Computed values

AgCd2(BO3)2 (space group P-1) was studied in r2SCAN, where its me* at 8° from a equals 4.7 m₀, its electron effective mass along an axis tilted 14 degrees from [111] equals 9.9 m₀ and its electron effective mass along an axis tilted 17 degrees from [01−1] equals 37 m₀.